1. amorphous HfO2 with a surface OH density of 6.7 nm⁻², surface Hf atom (bonded to 7 O; 2.6 Å below the adsorbate-free surface's top heavy atom) beside intact adsorbed Sn(NMe2)4, coverage 0.84 × 10¹⁴ cm⁻²: r2SCAN on r2SCAN+rVV10 geometries (remark: one small patch, and a learned potential made the glass; at best metastable, as a reacted form is lower; a bond of the surface opens) ground-state QTAIM charge of Hf 2.65 e, Bader charge on core-ionised Hf, counting the hole's positive charge 2.80 e